{"formula": "zincblende Ge0.5Si0.5", "sg": "F-43m", "case": "N_Ge center", "xc": "DFT-HSE06", "remark": "this method missed its lab check", "lowest thermodynamically stable charge state [e]": -1}
{"formula": "ordered Hf0.5Zr0.5O2", "sg": "Cmmm", "case": "F_O center, at the 4g position coordinated by 1 Hf and 2 Zr atoms, mean bond length 2.10 Å", "xc": "DFT-HSE06", "remark": "a lower state may be missing; a charge may not be stable; the carriers may be the host's own; a further charge may be stable; this method missed its lab check", "lowest thermodynamically stable charge state [e]": -1}
{"formula": "C40 MoSi2", "case": "Se_Si center", "xc": "DD-RSH-CAM", "remark": "this method missed its lab check", "lowest thermodynamically stable charge state [e]": 0.00}
{"formula": "B20 RuSi", "case": "Ti_i center", "xc": "DD-RSH-CAM", "remark": "a lower state may be missing; a further charge may be stable; this method missed its lab check", "lowest thermodynamically stable charge state [e]": 0.00}
{"formula": "GaAs", "case": "Ru_Ga center", "xc": "r²SCAN with HSE06 band edges", "remark": "a charge may not be stable", "lowest thermodynamically stable charge state [e]": -1}
{"formula": "alpha-quartz SiO2", "sg": "P3221", "case": "S_O center", "xc": "DFT-HSE06", "remark": "a charge may not be stable; the carriers may be the host's own", "lowest thermodynamically stable charge state [e]": -2}
{"formula": "B3 AlP", "case": "H_P center", "xc": "DFT-HSE06", "remark": "a charge may not be stable; a further charge may be stable", "lowest thermodynamically stable charge state [e]": -1}
{"formula": "3R-MoS2", "sg": "R3m", "case": "Fe on Mo's site", "xc": "DFT-HSE06", "remark": "a charge may not be stable; this method missed its lab check", "lowest thermodynamically stable charge state [e]": -3}
{"formula": "ZnInGaO4", "sg": "R3m", "case": "Ir_Ga center", "xc": "r²SCAN with HSE06 band edges", "lowest thermodynamically stable charge state [e]": -1}
{"formula": "ordered Sc0.125Al0.875N", "sg": "Cm", "case": "Ti_i center, atomically ordered alloy", "xc": "DD-RSH-CAM", "remark": "a lower state may be missing; a charge may not be stable; this method missed its lab check", "lowest thermodynamically stable charge state [e]": -3}
{"formula": "wurtzite CdS", "sg": "P63mc", "case": "Sb_Cd center", "xc": "r²SCAN+rVV10 with HSE06 band edges", "remark": "a further charge may be stable", "lowest thermodynamically stable charge state [e]": 0.00}
{"formula": "B-Ta2O5", "case": "Ag_i center", "xc": "DFT-HSE06", "remark": "a lower state may be missing; this method missed its lab check", "lowest thermodynamically stable charge state [e]": 0.00}
{"formula": "sinoite (Si2ON2)", "case": "Ru_i center", "xc": "DD-RSH-CAM", "remark": "a lower state may be missing; the carriers may be the host's own; a charge may not be stable; this method missed its lab check", "lowest thermodynamically stable charge state [e]": -3}
{"formula": "alpha-AlF3", "case": "Cr_Al center", "xc": "r²SCAN with HSE06 band edges", "remark": "a further charge may be stable; this method missed its lab check", "lowest thermodynamically stable charge state [e]": -1}
{"formula": "ZnO", "case": "Co_Zn center", "xc": "DD-RSH-CAM", "remark": "this method missed its lab check", "lowest thermodynamically stable charge state [e]": 0.00}
{"formula": "C", "sg": "Fd-3m", "case": "Cr_i center", "xc": "r²SCAN with HSE06 band edges", "remark": "a lower state may be missing; a charge may not be stable", "lowest thermodynamically stable charge state [e]": -2}
{"formula": "rutile MgF2", "case": "Zn_i center", "xc": "r²SCAN with HSE06 band edges", "remark": "a further charge may be stable; a lower state may be missing", "lowest thermodynamically stable charge state [e]": 0.00}
{"formula": "o-HfO2", "sg": "Pca21", "case": "Pd_Hf center", "xc": "DFT-HSE06", "lowest thermodynamically stable charge state [e]": -4}
{"formula": "YAl3N4", "sg": "Cm", "case": "B_i center, atomically ordered alloy", "xc": "DFT-HSE06", "remark": "a charge may not be stable; a lower state may be missing; this method missed its lab check", "lowest thermodynamically stable charge state [e]": -2}
{"formula": "anosovite-type Ta3N5", "case": "B_N center, at the 4c position, 4 × Ta at ⟨d⟩ = 2.14 Å", "xc": "DFT-HSE06", "remark": "a charge may not be stable; a further charge may be stable", "lowest thermodynamically stable charge state [e]": -2}
{"formula": "α-Al2O3", "case": "Au_i center", "xc": "DFT-HSE06", "remark": "a lower state may be missing; the carriers may be the host's own; a further charge may be stable; this method missed its lab check", "lowest thermodynamically stable charge state [e]": -1}
{"formula": "Ge4Se3S", "sg": "P-1", "case": "Cu on Ge's site, an ordered alloy, on the 2i site with 1 S + 2 Se neighbours at a mean 2.53 Å", "xc": "r²SCAN+rVV10 with HSE06 band edges", "remark": "a charge may not be stable; this method missed its lab check", "lowest thermodynamically stable charge state [e]": -3}
{"formula": "MgO", "case": "Co_i center", "xc": "DD-RSH-CAM", "remark": "a lower state may be missing; a charge may not be stable; a further charge may be stable; this method missed its lab check", "lowest thermodynamically stable charge state [e]": -1}
{"formula": "1T-HfS2", "case": "Sn_Hf center", "xc": "r²SCAN+rVV10 with HSE06 band edges", "remark": "a charge may not be stable", "lowest thermodynamically stable charge state [e]": -2}
{"formula": "zinc-blende ZnSe", "sg": "F-43m", "case": "Ti on Zn's site", "xc": "DD-RSH-CAM", "remark": "this method missed its lab check", "lowest thermodynamically stable charge state [e]": 0.00}
{"formula": "tausonite (SrTiO3)", "case": "Si_Ti center", "xc": "DD-RSH-CAM", "remark": "a further charge may be stable", "lowest thermodynamically stable charge state [e]": 0.00}
{"formula": "Si2CN4", "sg": "Aea2", "case": "B on N's site, on the 8b site with 1 C neighbours at a mean 1.21 Å", "xc": "r²SCAN with HSE06 band edges", "remark": "the carriers may be the host's own; a charge may not be stable", "lowest thermodynamically stable charge state [e]": -2}
{"formula": "4H-SiC", "case": "Sr_C center, at the 2a Wyckoff position with 4 Si nearest neighbours, average distance 1.89 Å", "xc": "r²SCAN with HSE06 band edges", "lowest thermodynamically stable charge state [e]": -1}
{"formula": "ZrSiO4", "sg": "I41/amd", "case": "P on Si's site", "xc": "DFT-HSE06", "remark": "a charge may not be stable; this method missed its lab check", "lowest thermodynamically stable charge state [e]": -2}
{"formula": "2H-WSe2", "sg": "P63/mmc", "case": "P_i center", "xc": "r²SCAN+rVV10 with HSE06 band edges", "remark": "a lower state may be missing", "lowest thermodynamically stable charge state [e]": -1}
{"formula": "Zn2SnO4", "sg": "P4122", "case": "Ca on Sn's site", "xc": "DFT-HSE06", "lowest thermodynamically stable charge state [e]": -2}
{"formula": "corundum-type Ga2O3", "case": "Gd_Ga center", "xc": "DD-RSH-CAM", "lowest thermodynamically stable charge state [e]": 0.00}